Li2Ta2OSeF8 [P4/n]; r2SCANh; volume: 15.8 Å³ per atom
monoclinic AgAsS$_{2}$ [Cc]; MPB, on r2SCAN+rVV10 with the gap of HSE06; least pitch of two waveguides at 1550 nm: 1020 nm
Ca3PbTe4 [Pm-3m], (210) surface; r2SCAN+rVV10; surface energy: 0.59 J/m²
tetragonal Fe$_{2}$PdF$_{6}$ [P4$_{2}$/mnm], temperature: 300, grain: 50; Boltzmann equation in r2SCAN+U (remark: without scattering by spins); mean lattice thermal conductivity at 300 K by the Boltzmann equation in r2SCAN+U: 5.98 W/(m K); lattice thermal conductivity in its worst direction at 300 K by the Boltzmann equation in r2SCAN+U: 5.38 W/(m K); ratio of the best direction's lattice thermal conductivity to the worst's at 300 K by the Boltzmann equation in r2SCAN+U: 1.33; mean lattice thermal conductivity in r2SCAN+U at 300 K in grains of 50 nm: 3.9 W/(m K)
tetragonal Li$_{5}$AgIn$_{4}$Al$_{2}$Te$_{12}$ [I$\bar{4}$]; r2SCAN with the gap of HSE06, with independent particles; film's extinction coefficient k at 248 nm: 1.52; film's refractive index n at 248 nm: 2.79
Li2PbSe3 [Cmc21]; r2SCAN+rVV10; density: 4.84 g/cm³; energy above competing phases: 144 meV/atom; cohesive energy: 3.20 eV/atom
trigonal ZnAlSbTe [P3m1], wavelength: 248; HSE06 with independent particles, at long wavelengths; long-wave refractive index by independent particles on HSE06's bands: 2.84; long-wave birefringence by independent particles on HSE06's bands: 0.064
orthorhombic GdYH$_{2}$O$_{2}$ [Pmc2$_{1}$]; DFT-r2SCAN (remark: without scattering by spins); lattice thermal conductivity along a at 300 K by the Boltzmann equation in r2SCAN: 16.90 W/(m K); lattice thermal conductivity along b at 300 K by the Boltzmann equation in r2SCAN: 13.30 W/(m K); lattice thermal conductivity along c at 300 K by the Boltzmann equation in r2SCAN: 15.97 W/(m K); mean lattice thermal conductivity with one isotope of each element at 300 K by the Boltzmann equation in r2SCAN: 15.55 W/(m K); lattice thermal conductivity in its best direction at 300 K by the Boltzmann equation in r2SCAN: 16.90 W/(m K)